Calculations on a surface O atom (bonded to Hf, and to Hf of the adsorbate; 0.1 Å above the adsorbate-free surface's top heavy atom) beside the adsorbed product of the step O-H* + O-HfCl3* → (O)2HfCl2* + HCl (earlier: HfCl4 binds at O-H and loses Cl as HCl) on hydroxylated (-111) surface of monoclinic HfO2 with 2.3 terminal and 2.3 bridging OH groups per nm² (surface coverage 0.76 nm⁻²) with r²SCAN+rVV10 (remark: the product may have lower forms) yield a d_O-Hf of 2.05 Å and a bond length between surface O and adsorbate Hf of 1.87 Å.